Simulation summary

We ran DFT (r2SCAN) on Y at the Cu(111)/α-Al₂O₃(0001) coincidence interface with Al-terminated α-Al₂O₃ (one solute per 0.72 nm² of interface, lattice-matched at 13:4 surface cells with a 13.9° twist, mismatch strain of -4.2% and -4.2% taken up by Al₂O₃) (remark: this method missed its lab check; an idealized interface, with no sites tried inside the Al2O3; the cell's two interfaces act on each other across the thin layer; a lower, rearranged form isn't counted; the fracture surfaces are metastable) and found that its solute-induced change in the work of separation per solute atom in the Rice-Wang model, solute on the Cu side after fracture (negative = embrittling) is 1.20 eV and its solute-induced change in work of separation, with the solute on the Cu side after fracture is 0.27 J m⁻².
When an O vacancy with added H and F near the interface of Al2O3 on GaN(0001) (0.8 Å inside the a-Al₂O₃ layer, measured from interface 1 with the Ga-face (0001) of GaN) is calculated with HISS (remark: one site in one model; shallow levels aren't counted), the equilibrium charge state with E_F = E_VBM of GaN is 2 e and the stable charge state at the CBM of GaN is 0.00 e.
When an interstitial Mo atom (Moᵢ) in zinc blende CdTe (growth conditions chosen to minimise the dopant's formation energy, Mo chemical potential 0 eV referenced to the element) is calculated with r2SCAN+rVV10 with HSE06 band edges (remark: a lower state may be missing; the defect may not keep this charge in a larger cell; an unsure finite-size correction; not checked against measurements), the formation energy in the +4 charge state with the Fermi level at the valence band maximum is 2.11 eV.
We ran r2SCAN+rVV10 on the reaction Zr(NMe2)4 → Zr(NMe2)3* + NMe2* (dissociative adsorption) on bare HfO₂(1̄11) slab of the monoclinic polymorph (surface supercell of 1.31 nm²) (remark: not checked against measurements; other bonds change too) and found that its reaction energy from separated reactants to product is -3.34 eV.
When H₂O₂ adsorbed on an α-cristobalite SiO₂(101) slab carrying 4.9 F per nm² (molecular adsorbate, areal density 0.61 nm⁻²) is calculated with r2SCAN+rVV10, the shortest nonbonded O···Si distance between adsorbate O and surface Si is 3.03 Å, the largest O-O bond length change upon adsorption is -0.003 Å and the largest O-H bond length change, adsorbed minus free molecule is 0.003 Å.
When Oᵢ diffusion in HfB₂ (space group #191) (parallel to [001], where diffusion is fastest) is calculated with r2SCAN+rVV10 + harmonic transition-state theory on rescaled r2SCAN geometries and vibrations (remark: not checked against measurements; most of the impurity would be trapped at vacancies, so a measured diffusivity would be lower), the log₁₀[D(100 °C)/(m² s⁻¹)] is -19.9, the log₁₀[D(400 °C)/(m² s⁻¹)] is -13.6, the log₁₀[D(800 °C)/(m² s⁻¹)] is -10.7, the apparent activation energy of the diffusion coefficient at 400 °C is 1.04 eV and the log10 of the diffusion pre-exponential factor D_0 (m²/s) at 400 °C is -5.8.
When a surface Co atom (bonded to 9 Co, and to 2 C and Ru of the adsorbate; 0.1 Å above the adsorbate-free surface's top heavy atom) beside intact adsorbed tricarbonyl(1,3-cyclohexadiene)ruthenium on clean (0001) surface of cobalt (θ = 1.19 nm⁻²) is calculated with RPBE ΔSCF on r2SCAN+rVV10 geometries (remark: its lab check passed, but had no case like this; about the mean of a spin-split line), the E_B(Co 2p3/2) − E_B(substrate Co 2p3/2) is -0.03 eV.
When Y on Zr's site next to interstitial H in HfZrO4 (space group Pc) (polar orthorhombic phase, Hf and Zr in alternate (001) planes, charge -1, spin 1/2, about C1 symmetry, nucleus: Zr with 7 O at 2.11 to 2.28 Å and 1 H at 2.50 Å, with the most spin) is calculated with r2SCAN on HSE06 geometries (remark: not checked against measurements; this charge is never the stable one), the quadrupolar coupling constant of ⁹¹Zr is 26.9 MHz.